Formula; Case; Theory; Remark; Long-range migration barrier from the deepest site (charge +2) [eV]
an O vacancy in amorphous InGaZnO4 of low density (4.75 g/cm³); 168-atom sample no. 7; HSE06 (relaxed in HSE06); "a learned potential made the glass; not checked against measurements"; 1.62